Simulation summary

HSE06 hybrid DFT gives Si substituting for Ga (site 2 of 2) in ZnGa4Al5 [P-1] (1 in 20) a mean density of states in a window of roughly ±0.4 eV centred on EF of 0.321 states/eV per atom. r2SCAN meta-GGA gives CuS2Y(100) [Pnma] (d_slab = 19.9 Å) an electron affinity (EA) of 3.63 eV. r2SCAN+rVV10 predicts that a neutral hafnium-site vacancy (V_Hf) (next to 6 N) in CCrHfN [P3m1] (48-atom simulation cell, with respect to the elemental phases) (remark: doubtful: it includes the strain energy of another functional's geometry) has a formation enthalpy of 6.56 eV. HSE06+D3(BJ) gives a neutral sulfur-site vacancy (V_S) (next to 3 Hf) in HfS2SnTe2 [P3m1] (supercell size: 24 atoms) a mean density of states in a window of roughly ±0.4 eV centred on EF of 0.259 states/eV per atom. HSE06 hybrid DFT predicts that BaCaZn(010) [C2/m] (d_slab = 6.7 Å) has a WF of 2.43 eV. rSCAN gives Pb3SeTe2(010) [Pmmn] (d_slab = 12.7 Å) an electron affinity (EA) of 3.42 eV. rMS-RPBEl predicts that aluminum-site cadmium (Cd_Al) (site 1 of 3) in h-Al2Ti (site fraction 1/24) (remark: doubtful: it includes the strain energy of another functional's geometry) has a ΔE_sub of 0.76 eV. optB88-vdW gives AlGe2Ni2Ta [I4mm] a mean density of states in a window of roughly ±0.4 eV centred on EF of 0.405 states/eV per atom. r2SCAN meta-GGA gives a neutral sulfur-site vacancy (V_S) (site 1 of 4) in HgS3Zn2 [R3] (24-atom simulation cell, with respect to the elemental phases) a formation enthalpy of 1.82 eV. BEEF-vdW gives Al3Cu2 [P-3m1] a mean density of states in a window of roughly ±0.4 eV centred on EF of 0.290 states/eV per atom. GGA-PBEsol gives Sb3Te2(10-11) [R-3m] (d_slab = 10.9 Å) a calculated bandgap of 0.00 eV. HSE06 hybrid DFT predicts that the (001) surface of RhAg8 [I4/mmm] (4.1 Å film) has a WF of 4.47 eV. optB88-vdW gives AsCNbTi(11-20) [P-3m1] (d_slab = 8.1 Å) a mean density of states in a window of roughly ±0.2 eV centred on EF of 0.380 states/eV per atom. WC predicts that Co2MnZn [Fm-3m] has a magnetization M of 0.82 μ_B/atom. GGA-PBEsol gives La6P5S [C2/m] a minimum optical phonon frequency ω_min at the Γ point (imaginary modes negative) of 101.3 cm-1. GGA-PBEsol gives Fe2GaNi(100) [I4/mmm] (d_slab = 6.9 Å) a surface formation energy of 2.33 J m⁻².